Formula & Symmetry & Theory & Result \\
\hline
CsK2IrO2 & Pnnm, No. 58 & r2SCAN+rVV10 shifted to the HSE06 gap & refractive index at 589 nm (along a) 2.14; refractive index at 589 nm (along b) 2.09; refractive index at 589 nm (along c) 2.15 \\
BaCrSe2F & P21/m, No. 11 & r2SCAN shifted to the HSE06 gap & refractive index at 589 nm (perpendicular to the bc plane) 2.38; refractive index at 589 nm (along c) 3.01; refractive index at 589 nm (along b) 3.42 \\
Ba4La2Cu6O13 & Fmmm, No. 69 & r2SCAN shifted to the HSE06 gap & refractive index at 589 nm (along a) 2.62; refractive index at 589 nm (along b) 3.29; refractive index at 589 nm (along c) 2.31 \\
C8H17NO2 & P21 & r2SCAN+rVV10 shifted to the HSE06 gap & refractive index at 589 nm (nearly perpendicular to the ab plane) 1.58; refractive index at 589 nm (at 7° from a) 1.59; refractive index at 589 nm (along b) 1.62 \\
Sn(SO4)2 & C2/m, No. 12 & r2SCAN+rVV10 shifted to the HSE06 gap & refractive index at 589 nm (along b) 1.60; refractive index at 589 nm (perpendicular to the ab plane) 1.72; refractive index at 589 nm (along a) 1.76 \\
KTlAg2Cl6 & R3, No. 146 & r2SCAN+rVV10 shifted to the HSE06 gap & refractive index at 589 nm (across c) 2.15; refractive index at 589 nm (along c) 2.14 \\
ZrN2I4 & P-1, No. 2 & r2SCAN+rVV10 shifted to the HSE06 gap & refractive index at 589 nm (at 26° from c) 2.25; refractive index at 589 nm (nearly perpendicular to the bc plane) 2.51; refractive index at 589 nm (at 47° from b) 2.85 \\
Rb2CaCdP2 & Ibam & r2SCAN+rVV10 shifted to the HSE06 gap & refractive index at 589 nm (along a) 3.02; refractive index at 589 nm (along b) 2.86; refractive index at 589 nm (along c) 3.15 \\
AmSn3I8 & P3m1, No. 156 & r2SCAN+rVV10 shifted to the HSE06 gap & refractive index at 589 nm (across c) 2.59; refractive index at 589 nm (along c) 2.53 \\
hexagonal YGaO3 & P63cm, No. 185 & r2SCAN shifted to the HSE06 gap & refractive index at 589 nm (across c) 1.94; refractive index at 589 nm (along c) 1.93 \\
C8H9NO9Zn & P-1, No. 2 & r2SCAN+rVV10 shifted to the HSE06 gap & refractive index at 589 nm (at 27° from a) 1.59; refractive index at 589 nm (at 33° from b) 1.85; refractive index at 589 nm (at 35° from c) 2.00 \\
Ba4PSe2Br & P2/m, No. 10 & r2SCAN+rVV10 shifted to the HSE06 gap & refractive index at 589 nm (at 53° from c) 2.41; refractive index at 589 nm (along b) 2.43; refractive index at 589 nm (at 34° from a) 2.65 \\
CsRbGeSe2S & C2/m & r2SCAN+rVV10 shifted to the HSE06 gap & refractive index at 589 nm (along b) 1.97; refractive index at 589 nm (at 63° from a) 2.14; refractive index at 589 nm (at 26° from c) 2.18 \\
NaSrBiCl6 & P-31c, No. 163 & r2SCAN+rVV10 shifted to the HSE06 gap & refractive index at 589 nm (across c) 1.90; refractive index at 589 nm (along c) 1.86 \\
LiAgSb2Se4 & P2/m, No. 10 & r2SCAN shifted to the HSE06 gap & refractive index at 589 nm (nearly perpendicular to the bc plane) 5.12; refractive index at 589 nm (along b) 6.09; refractive index at 589 nm (at 10° from c) 6.26 \\
La2NIBr2 & C2/m, No. 12 & r2SCAN+rVV10 shifted to the HSE06 gap & refractive index at 589 nm (at 12° from a) 2.23; refractive index at 589 nm (along b) 2.27; refractive index at 589 nm (at 40° from c) 2.30 \\